First-principles data

We ran r2SCAN+rVV10 on an MFM capacitor at 0 V (ferroelectric: Pca21 HfO$_2$ (111), both electrodes: Pt (111)) (6-cation-layer monodomain film, abrupt interfaces, face-centered cubic platinum strained to match, cubic fluorite as the polarization reference) (remark: the same calculation in HSE06 missed its lab check; an electrode reconstructed) and found that its φ$_{Bn}$ at the interface where P points from the electrode into the film is 2.68 eV, its electron Schottky barrier height with polarization pointing toward the interface is 2.80 eV, its E$_F$ − E$_V$ at the interface that the polarisation points away from is 2.28 eV and its p-type SBH (polarization into the interface) is 2.16 eV.
When a shorted capacitor of polar (Pca21) Hf0.5Zr0.5O2 (001) between W(110) electrodes (8 cation planes thick, ordered alloy, bcc W strained to fit the film, abrupt single-domain model, polarization counted from cubic fluorite, with Ti in place of all the outermost cations at its top interface, polarized away from the top interface) is calculated with PBEsol with a finer k-mesh on r2SCAN+rVV10 geometries (remark: the same calculation in HSE06 missed its lab check), the φ$_{Bn}$ at the interface where P points from the electrode into the film is 1.54 eV, the electron Schottky barrier height with polarization pointing toward the interface is 1.68 eV, the E$_F$ − E$_V$ at the interface that the polarisation points away from is 2.53 eV and the p-type SBH (polarization into the interface) is 2.39 eV.
When wurtzite Al$_{0.75}$Sc$_{0.25}$N(0001) sandwiched between short-circuited B-terminated TiB$_2$(0001) electrodes (film thickness: 8 cation planes, alloy order: zigzag minority-cation chains, electrodes: AlB$_2$-type TiB$_2$ strained to the film, interfaces: abrupt, single domain) is calculated with TASK on r2SCAN+rVV10 geometries (remark: the same calculation in HSE06 missed its lab check; the electrode is strained by up to 6.8%), the φ$_{Bn}$ at the interface where P points from the electrode into the film is 1.65 eV, the electron Schottky barrier height with polarization pointing toward the interface is 3.09 eV, the E$_F$ − E$_V$ at the interface that the polarisation points away from is 3.30 eV and the p-type SBH (polarization into the interface) is 1.87 eV.
We ran HSE06 band edges on the r2SCAN+rVV10 line-up on a shorted capacitor of wurtzite Al0.67Sc0.33N (0001) between Pt(111) electrodes (8 cation planes thick, ordered alloy with zigzag chains of the rarer cation, fcc Pt strained to fit the film, abrupt single-domain model, with 2/3 N added for each outermost cation at its top interface, polarized toward the top interface) (remark: this method missed its lab check) and found that its φ$_{Bn}$ at the interface where P points from the electrode into the film is 2.15 eV, its electron Schottky barrier height with polarization pointing toward the interface is 2.56 eV, its E$_F$ − E$_V$ at the interface that the polarisation points away from is 2.06 eV and its p-type SBH (polarization into the interface) is 1.65 eV.
When a short-circuited TiN(111)/Hf$_{0.5}$Zr$_{0.5}$O$_2$(001)/TiN(111) capacitor with a polar Pca2_1 film and Ti-terminated electrodes (8 cation layers thick, ordered alloy, rock-salt TiN strained to match the film, abrupt interfaces, single domain, polarization referenced to cubic fluorite, 1/6 extra O per outermost cation at the top interface, polarization pointing away from that interface) is calculated with HSE06 band edges on the r2SCAN+rVV10 line-up (remark: this method missed its lab check; the film became distorted at an interface), the φ$_{Bn}$ at the interface where P points from the electrode into the film is 1.22 eV, the electron Schottky barrier height with polarization pointing toward the interface is 0.95 eV, the E$_F$ − E$_V$ at the interface that the polarisation points away from is 4.52 eV and the p-type SBH (polarization into the interface) is 4.80 eV.
We ran self-consistent HSE06 on r2SCAN+rVV10 geometries on a short-circuited Hf(0001)/wurtzite Al$_{0.67}$Sc$_{0.33}$N(0001)/Hf(0001) capacitor (thickness: 8 cation planes, alloy ordering: zigzag chains of the minority cation, electrodes: hcp Hf strained to the film, domain state: single) (remark: the same calculation in HSE06 missed its lab check; an interface reacted; a band edge is near the Fermi level in r2SCAN+rVV10, so carriers may spill into the film; a hybrid is unreliable in the metal) and found that its φ$_{Bn}$ at the interface where P points from the electrode into the film is 0.28 eV, its electron Schottky barrier height with polarization pointing toward the interface is 1.18 eV, its E$_F$ − E$_V$ at the interface that the polarisation points away from is 3.83 eV and its p-type SBH (polarization into the interface) is 2.93 eV.
When a short-circuited VN(111)/ZrO$_2$(001)/VN(111) capacitor with a polar Pca2_1 film and V-terminated electrodes (8 cation layers thick, VN (NaCl structure) strained to the film's in-plane lattice, single-domain state, abrupt interfaces, polarization zero at cubic fluorite) is calculated with spin-polarized r2SCAN+rVV10 on geometries relaxed without spin (remark: the same calculation in HSE06 missed its lab check; the electrode is strained by up to 5.0%), the φ$_{Bn}$ at the interface where P points from the electrode into the film is 1.15 eV, the electron Schottky barrier height with polarization pointing toward the interface is 1.38 eV, the E$_F$ − E$_V$ at the interface that the polarisation points away from is 3.27 eV and the p-type SBH (polarization into the interface) is 3.04 eV.
We ran r2SCAN+rVV10 on a zero-bias MIM junction of FE Hf$_{0.5}$Zr$_{0.5}$O$_2$(001) (Pca2_1) with Mo(110) on both sides (8 cation planes thick, ordered alloy, bcc Mo strained to fit the film, single domain, polarization counted from cubic fluorite, with Si in place of all the outermost cations at its top interface, polarized away from the top interface) (remark: the same calculation in HSE06 missed its lab check) and found that its φ$_{Bn}$ at the interface where P points from the electrode into the film is 1.50 eV, its electron Schottky barrier height with polarization pointing toward the interface is 1.48 eV, its E$_F$ − E$_V$ at the interface that the polarisation points away from is 3.15 eV and its p-type SBH (polarization into the interface) is 3.17 eV.
When a shorted capacitor of polar (Pca21) ZrO2 (001) between Si-ended CoSi2(001) electrodes (8 cation planes thick, fluorite-type CoSi2 strained to fit the film, abrupt single-domain model, polarization counted from cubic fluorite) is calculated with PBEsol in Quantum ESPRESSO on r2SCAN+rVV10 geometries (remark: the same calculation in HSE06 missed its lab check), the φ$_{Bn}$ at the interface where P points from the electrode into the film is 1.15 eV, the electron Schottky barrier height with polarization pointing toward the interface is 1.15 eV, the E$_F$ − E$_V$ at the interface that the polarisation points away from is 2.67 eV and the p-type SBH (polarization into the interface) is 2.67 eV.
We ran PBEsol with a finer k-mesh on r2SCAN+rVV10 geometries on a shorted capacitor of polar (Pca21) Hf0.5Zr0.5O2 (001) on Ti-ended TiN(111) and under W(110) (8 cation planes thick, ordered alloy, rock-salt TiN and bcc W strained to fit the film, abrupt single-domain model, polarization counted from cubic fluorite, polarized toward the top interface) (remark: the same calculation in HSE06 missed its lab check) and found that its φ$_{Bn}$ at the interface where P points from the electrode into the film is 0.92 eV, its electron Schottky barrier height with polarization pointing toward the interface is 1.63 eV, its E$_F$ − E$_V$ at the interface that the polarisation points away from is 3.14 eV and its p-type SBH (polarization into the interface) is 2.43 eV.
We ran PBEsol with a finer k-mesh on r2SCAN+rVV10 geometries on tetragonal (P4mm) BaTiO$_3$(001) sandwiched between short-circuited Pd(001) electrodes (17 cation planes thick, ending in BaO, fcc Pd strained to fit the film, abrupt single-domain model) (remark: the same calculation in HSE06 missed its lab check) and found that its φ$_{Bn}$ at the interface where P points from the electrode into the film is 1.03 eV, its electron Schottky barrier height with polarization pointing toward the interface is 0.77 eV, its E$_F$ − E$_V$ at the interface that the polarisation points away from is 0.79 eV and its p-type SBH (polarization into the interface) is 1.05 eV.
When a short-circuited Zr(0001)/wurtzite AlN(0001)/Zr(0001) capacitor (8 cation planes thick, hcp Zr strained to fit the film, single domain) is calculated with RPBE on r2SCAN+rVV10 geometries (remark: the same calculation in HSE06 missed its lab check; an electrode reconstructed; an interface reacted), the φ$_{Bn}$ at the interface where P points from the electrode into the film is 1.87 eV, the electron Schottky barrier height with polarization pointing toward the interface is 2.33 eV, the E$_F$ − E$_V$ at the interface that the polarisation points away from is 2.48 eV and the p-type SBH (polarization into the interface) is 2.02 eV.
When a zero-bias MIM junction of FE Hf$_{0.5}$Zr$_{0.5}$O$_2$(111) (Pca2_1) with Ru(0001) on both sides (6 cation planes thick, ordered alloy, hcp Ru strained to fit the film, abrupt single-domain model, polarization counted from cubic fluorite, with 1/2 O added and 1/2 H added for each outermost cation at its top interface, polarized away from the top interface) is calculated with HSE06 band edges on the r2SCAN+rVV10 line-up (remark: this method missed its lab check), the φ$_{Bn}$ at the interface where P points from the electrode into the film is 2.75 eV, the electron Schottky barrier height with polarization pointing toward the interface is 2.51 eV, the E$_F$ − E$_V$ at the interface that the polarisation points away from is 2.99 eV and the p-type SBH (polarization into the interface) is 3.24 eV.
We ran HSE06 band edges on the r2SCAN+rVV10 line-up on a wurtzite AlN(0001) thin film sandwiched between NbN(110) electrodes under short-circuit conditions (8 cation layers, mismatch taken up by straining the rock-salt NbN, abrupt interfaces, no domain walls) (remark: this method missed its lab check) and found that its φ$_{Bn}$ at the interface where P points from the electrode into the film is 3.13 eV, its electron Schottky barrier height with polarization pointing toward the interface is 2.39 eV, its E$_F$ − E$_V$ at the interface that the polarisation points away from is 2.52 eV and its p-type SBH (polarization into the interface) is 3.26 eV.
When ferroelectric t-BaTiO$_3$(001) (space group P4mm) between O-terminated RuO$_2$(110) electrodes in short circuit (11 cation planes thick, ending in BaO, rutile RuO2 strained to fit the film, single domain) is calculated with TASK on r2SCAN+rVV10 geometries (remark: the same calculation in HSE06 missed its lab check; an interface reacted; sensitive to spin), the φ$_{Bn}$ at the interface where P points from the electrode into the film is 1.05 eV, the electron Schottky barrier height with polarization pointing toward the interface is 0.94 eV, the E$_F$ − E$_V$ at the interface that the polarisation points away from is 1.55 eV and the p-type SBH (polarization into the interface) is 1.66 eV.
We ran RPBE on r2SCAN+rVV10 geometries on a wurtzite-phase GaN (0001) layer between two grounded Si-terminated CoSi$_2$ (111) contacts (8-cation-plane slab, CoSi$_2$ of the fluorite type strained in plane to fit the ferroelectric, abrupt interfaces, no domain walls) (remark: the same calculation in HSE06 missed its lab check; an electrode reconstructed; a band edge is near the Fermi level in r2SCAN+rVV10, so carriers may spill into the film; in GaN, electron barriers came out too high and hole barriers too low) and found that its φ$_{Bn}$ at the interface where P points from the electrode into the film is 0.09 eV, its electron Schottky barrier height with polarization pointing toward the interface is 0.93 eV, its E$_F$ − E$_V$ at the interface that the polarisation points away from is 1.91 eV and its p-type SBH (polarization into the interface) is 1.06 eV.
We ran HSE06 band edges on the r2SCAN+rVV10 line-up on a shorted ferroelectric capacitor with P4mm KNbO$_3$(001) meeting the terminal Co plane of CoAl(001) at both interfaces (monodomain ferroelectric of 17 cation planes with KO terminations, CsCl-type CoAl epitaxially strained to it, atomically sharp interfaces) (remark: this method missed its lab check; sensitive to spin; carriers spilled into the film in r2SCAN+rVV10, so barriers and fields reflect a pinned band edge, not the interface) and found that its φ$_{Bn}$ at the interface where P points from the electrode into the film is 0.91 eV, its electron Schottky barrier height with polarization pointing toward the interface is 0.14 eV, its E$_F$ − E$_V$ at the interface that the polarisation points away from is 2.00 eV and its p-type SBH (polarization into the interface) is 2.77 eV.
We ran r2SCAN+rVV10 on a shorted capacitor of wurtzite Al0.67Sc0.33N (0001) between Ti-ended TiN(111) electrodes (10 cation planes thick, ordered alloy with zigzag chains of the rarer cation, rock-salt TiN strained to fit the film, abrupt single-domain model) (remark: the same calculation in HSE06 missed its lab check; the electrode is strained by up to 5.6%) and found that its φ$_{Bn}$ at the interface where P points from the electrode into the film is 0.70 eV, its electron Schottky barrier height with polarization pointing toward the interface is 1.79 eV, its E$_F$ − E$_V$ at the interface that the polarisation points away from is 2.68 eV and its p-type SBH (polarization into the interface) is 1.59 eV.
When a shorted capacitor of tetragonal (P4mm) PbTiO3 (001) between SrO-ended SrRuO3(001) electrodes (17 cation planes thick, ending in TiO2, cubic perovskite SrRuO3 strained to fit the film, abrupt single-domain model) is calculated with RPBE on r2SCAN+rVV10 geometries (remark: the same calculation in HSE06 missed its lab check; sensitive to spin; carriers spilled into the film in r2SCAN+rVV10, so barriers and fields reflect a pinned band edge, not the interface), the φ$_{Bn}$ at the interface where P points from the electrode into the film is 1.20 eV, the electron Schottky barrier height with polarization pointing toward the interface is -0.12 eV, the E$_F$ − E$_V$ at the interface that the polarisation points away from is 0.47 eV and the p-type SBH (polarization into the interface) is 1.78 eV.
We ran HSE06 band edges on the r2SCAN+rVV10 line-up on a shorted capacitor of tetragonal (P4mm) BaTiO3 (001) between RuO2-ended SrRuO3(001) electrodes (25 cation planes thick, ending in BaO, cubic perovskite SrRuO3 strained to fit the film, abrupt single-domain model) (remark: this method missed its lab check; sensitive to spin; a band edge is near the Fermi level in r2SCAN+rVV10, so carriers may spill into the film) and found that its φ$_{Bn}$ at the interface where P points from the electrode into the film is 1.53 eV, its electron Schottky barrier height with polarization pointing toward the interface is 0.62 eV, its E$_F$ − E$_V$ at the interface that the polarisation points away from is 1.79 eV and its p-type SBH (polarization into the interface) is 2.70 eV.
When a shorted capacitor of wurtzite ZnO (0001) between Nb-ended NbN(111) electrodes (8 cation planes thick, rock-salt NbN strained to fit the film, single domain) is calculated with PBEsol with a finer k-mesh on r2SCAN+rVV10 geometries (remark: the same calculation in HSE06 missed its lab check; an interface reacted; carriers spilled into the film in r2SCAN+rVV10, so barriers and fields reflect a pinned band edge, not the interface), the φ$_{Bn}$ at the interface where P points from the electrode into the film is -1.02 eV, the electron Schottky barrier height with polarization pointing toward the interface is -0.25 eV, the E$_F$ − E$_V$ at the interface that the polarisation points away from is 1.73 eV and the p-type SBH (polarization into the interface) is 0.96 eV.
When a short-circuited thin-film capacitor of (001)-oriented P4mm PbZr$_{0.5}$Ti$_{0.5}$O$_3$ contacted by the SrO planes of two SrNbO$_3$(001) electrodes (17 cation planes thick, ending in (Zr,Ti)O2, ordered alloy, cubic perovskite SrNbO3 strained to fit the film, abrupt single-domain model) is calculated with RPBE on r2SCAN+rVV10 geometries (remark: the same calculation in HSE06 missed its lab check; sensitive to the k-mesh; carriers spilled into the film in r2SCAN+rVV10, so barriers and fields reflect a pinned band edge, not the interface), the φ$_{Bn}$ at the interface where P points from the electrode into the film is 0.36 eV, the electron Schottky barrier height with polarization pointing toward the interface is -0.44 eV, the E$_F$ − E$_V$ at the interface that the polarisation points away from is 2.14 eV and the p-type SBH (polarization into the interface) is 2.94 eV.
We ran TASK on r2SCAN+rVV10 geometries on tetragonal (P4mm) BaTiO$_3$(001) sandwiched between short-circuited Au(001) electrodes (17 cation planes thick, ending in TiO2, fcc Au strained to fit the film, abrupt single-domain model) (remark: the same calculation in HSE06 missed its lab check; sensitive to the k-mesh; carriers spilled into the film in r2SCAN+rVV10, so barriers and fields reflect a pinned band edge, not the interface) and found that its φ$_{Bn}$ at the interface where P points from the electrode into the film is -0.03 eV, its electron Schottky barrier height with polarization pointing toward the interface is -0.25 eV, its E$_F$ − E$_V$ at the interface that the polarisation points away from is 2.63 eV and its p-type SBH (polarization into the interface) is 2.84 eV.
When a wurtzite-phase GaN (0001) layer between two grounded Zr-terminated ZrN (111) contacts (8 cation layers, mismatch taken up by straining the rock-salt ZrN, abrupt interfaces, no domain walls) is calculated with RPBE on r2SCAN+rVV10 geometries (remark: the same calculation in HSE06 missed its lab check; carriers spilled into the film in r2SCAN+rVV10, so barriers and fields reflect a pinned band edge, not the interface; in GaN, electron barriers came out too high and hole barriers too low), the φ$_{Bn}$ at the interface where P points from the electrode into the film is -0.92 eV, the electron Schottky barrier height with polarization pointing toward the interface is 0.63 eV, the E$_F$ − E$_V$ at the interface that the polarisation points away from is 2.90 eV and the p-type SBH (polarization into the interface) is 1.35 eV.
We ran r2SCAN+rVV10 on a shorted capacitor of polar (Pca21) HfO2 (001) between Ti(0001) electrodes (8 cation planes thick, hcp Ti strained to fit the film, abrupt single-domain model, polarization counted from cubic fluorite) (remark: the same calculation in HSE06 missed its lab check) and found that its φ$_{Bn}$ at the interface where P points from the electrode into the film is 1.13 eV, its electron Schottky barrier height with polarization pointing toward the interface is 0.78 eV, its E$_F$ − E$_V$ at the interface that the polarisation points away from is 3.83 eV and its p-type SBH (polarization into the interface) is 4.17 eV.
We ran TASK on r2SCAN+rVV10 geometries on a shorted capacitor of tetragonal (P4mm) BaTiO3 (001) between Al(001) electrodes (17 cation planes thick, ending in TiO2, fcc Al strained to fit the film, abrupt single-domain model) (remark: the same calculation in HSE06 missed its lab check; carriers spilled into the film in r2SCAN+rVV10, so barriers and fields reflect a pinned band edge, not the interface) and found that its φ$_{Bn}$ at the interface where P points from the electrode into the film is -0.19 eV, its electron Schottky barrier height with polarization pointing toward the interface is -0.19 eV, its E$_F$ − E$_V$ at the interface that the polarisation points away from is 2.80 eV and its p-type SBH (polarization into the interface) is 2.80 eV.
We ran TASK on r2SCAN+rVV10 geometries on wurtzite Al$_{0.67}$Sc$_{0.33}$N(0001) sandwiched between short-circuited B-terminated TiB$_2$(0001) electrodes (film thickness: 8 cation planes, alloy order: zigzag minority-cation chains, electrodes: AlB$_2$-type TiB$_2$ strained to the film, interfaces: abrupt, single domain) (remark: the same calculation in HSE06 missed its lab check; the electrode is strained by up to 6.8%; an electrode reconstructed) and found that its φ$_{Bn}$ at the interface where P points from the electrode into the film is 1.61 eV, its electron Schottky barrier height with polarization pointing toward the interface is 3.24 eV, its E$_F$ − E$_V$ at the interface that the polarisation points away from is 2.54 eV and its p-type SBH (polarization into the interface) is 0.91 eV.
We ran LDA on r2SCAN+rVV10 geometries on a wurtzite-phase AlN (0001) layer between two grounded Ti-terminated TiN (111) contacts (12 cation layers, mismatch taken up by straining the rock-salt TiN, abrupt interfaces, no domain walls) (remark: the same calculation in HSE06 missed its lab check; sensitive to spin) and found that its φ$_{Bn}$ at the interface where P points from the electrode into the film is 1.93 eV, its electron Schottky barrier height with polarization pointing toward the interface is 2.19 eV, its E$_F$ − E$_V$ at the interface that the polarisation points away from is 2.40 eV and its p-type SBH (polarization into the interface) is 2.14 eV.
When a short-circuited Ti(0001)/wurtzite Al$_{0.67}$Sc$_{0.33}$N(0001)/Ti(0001) capacitor (thickness: 8 cation planes, alloy ordering: zigzag chains of the minority cation, electrodes: hcp Ti strained to the film, domain state: single) is calculated with spin-polarized r2SCAN+rVV10 on geometries relaxed without spin (remark: the same calculation in HSE06 missed its lab check; an electrode reconstructed; an interface reacted), the φ$_{Bn}$ at the interface where P points from the electrode into the film is 0.85 eV, the electron Schottky barrier height with polarization pointing toward the interface is 1.13 eV, the E$_F$ − E$_V$ at the interface that the polarisation points away from is 2.39 eV and the p-type SBH (polarization into the interface) is 2.11 eV.
We ran r2SCAN+rVV10 on a wurtzite AlN(0001) thin film sandwiched between VN(001) electrodes under short-circuit conditions (8 cation layers, mismatch taken up by straining the rock-salt VN, abrupt interfaces, no domain walls) (remark: the same calculation in HSE06 missed its lab check; the electrode is strained by up to 7.3%; an electrode reconstructed; sensitive to spin) and found that its φ$_{Bn}$ at the interface where P points from the electrode into the film is 2.00 eV, its electron Schottky barrier height with polarization pointing toward the interface is 2.11 eV, its E$_F$ − E$_V$ at the interface that the polarisation points away from is 2.94 eV and its p-type SBH (polarization into the interface) is 2.82 eV.
When a shorted capacitor of polar (Pca21) ZrO2 (111) between W-ended WN(0001) electrodes (6 cation planes thick, NiAs-type WN strained to fit the film, abrupt single-domain model, polarization counted from cubic fluorite) is calculated with RPBE on r2SCAN+rVV10 geometries (remark: the same calculation in HSE06 missed its lab check), the φ$_{Bn}$ at the interface where P points from the electrode into the film is 1.05 eV, the electron Schottky barrier height with polarization pointing toward the interface is 1.60 eV, the E$_F$ − E$_V$ at the interface that the polarisation points away from is 2.86 eV and the p-type SBH (polarization into the interface) is 2.31 eV.
When a shorted capacitor of wurtzite AlN (0001) between Ir(110) electrodes (8 cation planes thick, fcc Ir strained to fit the film, abrupt single-domain model) is calculated with HSE06 band edges on the r2SCAN+rVV10 line-up (remark: this method missed its lab check), the φ$_{Bn}$ at the interface where P points from the electrode into the film is 3.43 eV, the electron Schottky barrier height with polarization pointing toward the interface is 2.89 eV, the E$_F$ − E$_V$ at the interface that the polarisation points away from is 2.22 eV and the p-type SBH (polarization into the interface) is 2.76 eV.